compound  space group  theory  remark  magnetic moment per atom [Bohr magnetons per atom]
tetragonal NdB2C2  P4/mbm  r2SCAN  4f moments left out  0.00
orthorhombic silicon carbide  Pnma  HSE06  -  0.00